DFT results

r²SCAN+rVV10//rev-vdW-DF2 gives HCN(ad) → CN(ad) + H(ad) on β-Mo2N(001) (Mo/N-terminated) (remark: the same calculation in rev-vdW-DF2 missed its lab check) a barrier height from the adsorbed reactant to the transition state of 0.23 eV and a transition-state energy referenced to the vapour-phase reactant of -2.32 eV.